Calculated properties

* Al7BN8 in Cm, niobium-for-boron substitution (Nb(B)), ordered alloy: hybrid DFT (HSE06) dNN(Nb–N) at q = +2 1.94 angstrom, Nb displacement from the ideal lattice site, charge state +2 0.15 angstrom, dNN(Nb–N) at q = +1 1.96 angstrom, Nb displacement from the ideal lattice site, charge state +1 0.26 angstrom, dNN(Nb–N) at q = 0 2.08 angstrom, Nb displacement from the ideal lattice site, charge state 0 0.34 angstrom